DFT results

Within r2SCAN+rVV10, rs-MgO (16-f.u. supercell, 4 Mg replaced with Be) (pseudomorphic (001) film on NbN, one SQS supercell, P1 symmetry) (remark: not checked against measurements; the rock-salt cell is far from its ideal form) is found to have a Be character of the CBM of 0.07.